First-principles data

NdRhIn2(010) (Cmcm, orthorhombic) by r²SCAN → E_surf 0.94 J m⁻²
DyTi2Ga4(110) (I4/mmm, tetragonal) by r²SCAN → E_surf 1.53 J m⁻²
Cu2SiTe3(101) (Cc, monoclinic) by r2SCAN+rVV10 (remark: may be polar) → E_surf 0.52 J m⁻²
tetraarsenic tetraselenide(010) (P2_1/c, monoclinic) by r2SCAN+rVV10 → E_surf 0.18 J m⁻²
farringtonite Mg3(PO4)2 (P21/c), (001) surface by r²SCAN → E_surf 0.96 J m⁻²
kagome Fe3Sn2(02-21) by r²SCAN (remark: perhaps lowered by a distortion) → E_surf 1.15 J m⁻²
Ba3Sb2P(10-12) (P-62m, hexagonal) by r²SCAN → E_surf 0.62 J m⁻²
Pb7Bi4Se13(10-3) (C2/m, monoclinic) by r2SCAN+rVV10 → E_surf 0.49 J m⁻²
Ba2H3I(0001) (P-3m1, trigonal) by r²SCAN → E_surf 0.38 J m⁻²
cobalt tellurite(001) (Pnma, orthorhombic) by r²SCAN → E_surf 0.32 J m⁻²
Ti10OsSb5(001) (I422, tetragonal) by r²SCAN → E_surf 1.53 J m⁻²
NbAu8 (I4/mmm), (100) surface by r²SCAN → E_surf 0.97 J m⁻²
Zr5Sn3B (P63/mcm), (0001) surface by r2SCAN+rVV10 → E_surf 1.89 J m⁻²
AgCd2AlSe4(101) (I-42m, tetragonal) by r²SCAN → E_surf 0.40 J m⁻²
W2B3(015) (Imm2, orthorhombic) by r²SCAN → E_surf 2.85 J m⁻²
Mn3Al (I4/mmm), (111) surface by r²SCAN → E_surf 1.89 J m⁻²
CaSnSe2(0001) (R-3m, rhombohedral) by r2SCAN+rVV10 → E_surf 0.37 J m⁻²
ZrTi2O6(1-10) (P1, triclinic) by r2SCAN+U → E_surf 1.29 J m⁻²
V3Ru4Si(01-18) (R-3m, rhombohedral) by r²SCAN → E_surf 2.51 J m⁻²
Te17Se12(001) (P1, triclinic) by r2SCAN+rVV10 (remark: may be polar) → E_surf 0.21 J m⁻²
CrOs3(10-12) (P6_3/mmc, hexagonal) by r²SCAN → E_surf 3.31 J m⁻²
Hf7ZrO16 (P1), (01-1) surface by r²SCAN → E_surf 1.44 J m⁻²
Co5Ir3 (C2/c), (010) surface by r²SCAN → E_surf 2.31 J m⁻²
Mn3Co4Al(114) (I4/mmm, tetragonal) by r²SCAN → E_surf 2.40 J m⁻²